DFT results

- RbCa(CO3)F [P-6m2, no. 187]: DFT (r2SCAN) ΔHf -2.60 eV/atom
- RbGeI3 [Cc, no. 9]: r²SCAN+rVV10 maximum longitudinal piezoelectric stress coefficient 0.97 C/m², d33,max 109.8 pC/N, largest g33 over all crystal orientations 520.3 mV m/N, highest piezoelectric charge constant in shear 124.6 pC/N, dh 60.6 pC/N, max. k_t² 38.0 %
- Re2BeAlSi2 (rhenium beryllium aluminum silicide) [Amm2, no. 38]: DFT (r2SCAN) (remark: the magnetic order is undecided) maximum on-site magnetic moment 0.10 μ_B, magnetic polarization J 0.04 T, unsigned degree of spin polarisation at EF 9 %, magnetic energy difference ΔE = E_other − EFM (lowest-energy other order) 0.4 meV per magnetic atom
- K2Ca(SO4)2 [R-3m, no. 166]: DFT (r2SCAN) D_calc 3.01 g/cm3, cohesion energy 4.70 eV/atom
- TiV4B4P3 [P3m1, no. 156]: DFT (r2SCAN) electron-phonon resistivity at 300 K 21.7 μΩ-cm
- Rh-Co-Ga compound Rh2CoGa [Fm-3m, no. 225]: a learned potential ΔE (lowest other structure found in a search minus this crystal, both relaxed by MLIP only) 15 meV atom⁻¹
- Hg-In compound HgIn [R-3m, no. 166]: r²SCAN+rVV10, from the Fermi surface average plasma frequency 9.27 eV
- NaMoO3F [P21/m, no. 11]: DFT (r2SCAN) D_calc 3.83 g/cm3, decomposition energy ΔEd (compound minus competing phases) -5 meV atom⁻¹, cohesion energy 5.07 eV/atom
- BaAl2Si2 (barium aluminum silicide) [I4/mmm, no. 139]: DFT (r2SCAN) α_sol (flat surface) 57 %, plasmonic FOM (−Re ε/Im ε) at 300 nm 0.50, optical reflectivity at a wavelength of 300 nm 61 %, visible light transmittance of a film 10 nm thick 25 %, difference in reflectivity between polarization directions at a wavelength of 300 nm 25 points
- FrTaB2O6 [Pmn21]: DFT (r2SCAN) static dielectric constant ε0 13.6
- LaThP2 (lanthanum thorium phosphide) [R-3m, no. 166]: DFT (r2SCAN) calculated Eg 0.00 eV
- Lu4PtTe4 (lutetium platinum telluride) [P-43m, no. 215]: r²SCAN+rVV10 D_calc 9.61 g/cm3, decomposition energy ΔEd (compound minus competing phases) 320 meV atom⁻¹, cohesion energy 4.99 eV/atom, electronic density of states at the Fermi level N(EF) 0.44 per eV per atom
- CaAg5P [I4/mmm]: DFT (r2SCAN) electron-phonon resistivity at 300 K 25.2 μΩ-cm
- CaYPd4Au2 [I4/mmm], wavelength: 633, thickness: 10: DFT (PBEsol) lowest principal plasma energy 4.22 eV, optical reflectivity at a wavelength of 633 nm 57 %, plasmonic FOM (−Re ε/Im ε) at 633 nm 0.00, CIE 1976 lightness (L*) 79, a* (CIE 1976 L*a*b*) 3, CIE b* 0.00
- TaMoTe4 (tantalum molybdenum telluride) [R3m, no. 160]: r²SCAN+rVV10 D_calc 8.20 g/cm3, decomposition energy ΔEd (compound minus competing phases) 22 meV atom⁻¹, cohesion energy 4.40 eV/atom, electronic density of states at the Fermi level N(EF) 0.27 per eV per atom
- BePtSe2 (beryllium platinum selenide) [P42/mmc, no. 131]: DFT (r2SCAN) D_calc 7.75 g/cm3, decomposition energy ΔEd (compound minus competing phases) 58 meV atom⁻¹, cohesion energy 4.25 eV/atom